First-principles data

Task: estimate the rev-vdW-DF2 result for tetragonal CuZn2WAs4 (space group No. 121).
Answer: mean density of states in a window of roughly ±0.2 eV centred on E_F 0.526 states/eV per atom

Q: What does LDA (VWN) give for tetragonal Co2TaSi2 (space group No. 139)?
A: The mean density of states in a window of roughly ±0.2 eV centred on E_F is 0.484 states/eV per atom.

Task: estimate the HSE result for hexagonal RuZn2Al6 (space group No. 189).
Answer: mean density of states in a window of roughly ±0.2 eV centred on E_F 0.330 states/eV per atom

Q: What does r²SCAN+rVV10 give for tetragonal Pb2Fe2OS2F2 (space group No. 139) (at a pressure of 6 GPa)?
A: The mean density of states in a window of roughly ±0.2 eV centred on E_F is 0.225 states/eV per atom, the spin polarization P close to the Fermi level is -98.06 % and the maximum local spin moment is 3.512 Bohr magnetons.

Q: What does r²SCAN+D3(BJ) give for Sr6AuN (space group C2/m)?
A: The mean density of states in a window of roughly ±0.2 eV centred on E_F is 0.696 states/eV per atom.

Task: estimate the r²SCAN+SOC result for trigonal CsLiZnF6 (space group No. 149) (+4.5% shear deformation between [11-20] and [1-100]).
Answer: mean density of states in a window of roughly ±0.2 eV centred on E_F 1.100 states/eV per atom, strain energy 0.826 meV per atom and shear stress component 0.383 GPa

Q: What does r²SCAN+SOC give for Ge3Si3C2 (space group R3m)?
A: The mean density of states in a window of roughly ±0.2 eV centred on E_F is 0.118 states/eV per atom.

Task: estimate the r²SCAN result for trigonal Cu2AuIn2 (space group No. 156) (keeping the Ni2AuIn2 lattice).
Answer: mean density of states in a window of roughly ±0.2 eV centred on E_F 0.235 states/eV per atom, isotropically averaged Drude plasma energy 7.042 eV, intraband plasma energy for polarisation parallel to the basal plane 7.525 eV, intraband plasma frequency ω_p (E ∥ c) 5.957 eV, ρ_0λ averaged over transport directions 11.98 10⁻¹⁶ Ω m² and resistivity–mean free path product in the basal plane 10.85 10⁻¹⁶ Ω m²

Task: estimate the r²SCAN+D3(BJ) result for tetradymite-type Hf2PTe2.
Answer: mean density of states in a window of roughly ±0.2 eV centred on E_F 0.307 states/eV per atom

Task: estimate the r²SCAN+SOC result for tetragonal Pt2AgCu5 (space group No. 123).
Answer: mean density of states in a window of roughly ±0.2 eV centred on E_F 0.387 states/eV per atom

Q: What does DFT-LDA give for CaGeN (space group P4/nmm)?
A: The mean density of states in a window of roughly ±0.2 eV centred on E_F is 0.165 states/eV per atom.

Task: estimate the HSE result for Ti3NbC2N2 (space group Pmm2).
Answer: mean density of states in a window of roughly ±0.2 eV centred on E_F 0.177 states/eV per atom, spin polarization P close to the Fermi level -18.63 % and maximum local spin moment 0.597 Bohr magnetons

Task: estimate the GGA-PBEsol result for orthorhombic Zr2Ti3VO2 (space group No. 44) (under uniaxial strain of -3.6% in the [010] direction).
Answer: mean density of states in a window of roughly ±0.2 eV centred on E_F 0.638 states/eV per atom, strain energy 14.14 meV per atom and axial stress under uniaxial loading (tensile positive) -9.080 GPa

Task: estimate the r²SCAN result for Pd5Pb (space group C2/m).
Answer: mean density of states in a window of roughly ±0.2 eV centred on E_F 0.582 states/eV per atom

Q: What does GGA-PBEsol give for cubic Zr3MnO (space group No. 221) (under uniaxial strain of -2% in the [110] direction)?
A: The mean density of states in a window of roughly ±0.2 eV centred on E_F is 0.854 states/eV per atom, the spin polarization P close to the Fermi level is -16.97 %, the maximum local spin moment is 3.365 Bohr magnetons, the strain energy is 3.315 meV per atom and the axial stress under uniaxial loading (tensile positive) is -3.021 GPa.

Task: estimate the rev-vdW-DF2 result for tetragonal PdCuAl2 (space group No. 123) (keeping the PdCuZn2 lattice).
Answer: mean density of states in a window of roughly ±0.2 eV centred on E_F 0.246 states/eV per atom and ⟨v_F⟩ 10.43 10⁵ m/s

Task: estimate the HSE result for tetragonal Ta4Nb3 (space group No. 139).
Answer: mean density of states in a window of roughly ±0.2 eV centred on E_F 1.135 states/eV per atom

Q: What does LDA (VWN) give for BaGaGe (space group P-6m2) (on the lattice of BaAuGe)?
A: The mean density of states in a window of roughly ±0.2 eV centred on E_F is 0.571 states/eV per atom and the ⟨v_F⟩ is 4.982 10⁵ m/s.

Q: What does HSE give for cubic Pt6AuAs (space group No. 225)?
A: The mean density of states in a window of roughly ±0.2 eV centred on E_F is 0.684 states/eV per atom.

Q: What does HSE give for D022 TaNi3?
A: The mean density of states in a window of roughly ±0.2 eV centred on E_F is 0.262 states/eV per atom and the ⟨v_F⟩ is 6.326 10⁵ m/s.

Q: What does r²SCAN give for orthorhombic HfCuIn (space group No. 71)?
A: The mean density of states in a window of roughly ±0.2 eV centred on E_F is 0.676 states/eV per atom, the isotropically averaged Drude plasma energy is 4.422 eV and the ρ_0λ averaged over transport directions is 11.77 10⁻¹⁶ Ω m².

Q: What does r²SCAN give for CsCdBi (space group P4/nmm) (+3.6% shear strain between [100] and [001])?
A: The mean density of states in a window of roughly ±0.2 eV centred on E_F is 0.095 states/eV per atom, the strain energy is 0.715 meV per atom and the shear stress component is 0.169 GPa.

Task: estimate the r²SCAN result for hexagonal cobalt monoboride (space group No. 194) (keeping the IrB lattice).
Answer: mean density of states in a window of roughly ±0.2 eV centred on E_F 0.305 states/eV per atom, ⟨v_F⟩ 3.433 10⁵ m/s, maximum local spin moment 0.000 Bohr magnetons, isotropically averaged Drude plasma energy 3.377 eV, intraband plasma energy for polarisation parallel to the basal plane 3.195 eV and intraband plasma frequency ω_p (E ∥ c) 3.714 eV

Q: What does GGA-PBEsol give for monoclinic Cu2Te2S (space group No. 12) (biaxially strained by +3% in the (001) plane, cell otherwise fixed)?
A: The mean density of states in a window of roughly ±0.2 eV centred on E_F is 0.479 states/eV per atom, the strain energy is 16.11 meV per atom and the direction-averaged in-plane stress σ_ip (positive for tension) is 3.663 GPa.

Task: estimate the GGA-PBEsol result for monoclinic NiTi (space group No. 11) (+3.6% shear deformation between [100] and [010]) (remark: doubtful: it relaxed to a cell whose proportions differ from the given one's by over 8%).
Answer: mean density of states in a window of roughly ±0.2 eV centred on E_F 0.702 states/eV per atom, ⟨v_F⟩ 2.039 10⁵ m/s, strain energy 5.019 meV per atom and shear stress component 3.332 GPa

Task: estimate the v2-sregTM result for Pd2AuSn (space group Fm-3m).
Answer: mean density of states in a window of roughly ±0.2 eV centred on E_F 0.384 states/eV per atom and ⟨v_F⟩ 9.529 10⁵ m/s

Task: estimate the GGA-PBEsol result for Ca2CdNSb (space group P4/mmm) (on the lattice of Ca2ZnNSb).
Answer: mean density of states in a window of roughly ±0.2 eV centred on E_F 0.058 states/eV per atom

Q: What does LAK give for HfNb2AlC4 (space group Pmmm)?
A: The mean density of states in a window of roughly ±0.2 eV centred on E_F is 0.210 states/eV per atom.

Q: What does HSE12 give for tetragonal Pb2TaO4 (space group No. 139) (at a pressure of 2 GPa)?
A: The mean density of states in a window of roughly ±0.2 eV centred on E_F is 0.340 states/eV per atom.

Q: What does HSE12 give for TiTe2 (space group R-3m)?
A: The mean density of states in a window of roughly ±0.2 eV centred on E_F is 0.244 states/eV per atom and the ⟨v_F⟩ is 5.012 10⁵ m/s.

Task: estimate the OFR2 result for trigonal CaLa2Te3 (space group No. 164) (+3.6% shear deformation between [0001] and [1-100]).
Answer: mean density of states in a window of roughly ±0.2 eV centred on E_F 0.466 states/eV per atom, strain energy 5.952 meV per atom and shear stress component 1.661 GPa

Q: What does r²SCAN+SOC give for hexagonal HfZr2 (space group No. 191)?
A: The mean density of states in a window of roughly ±0.2 eV centred on E_F is 0.712 states/eV per atom and the ⟨v_F⟩ is 3.666 10⁵ m/s.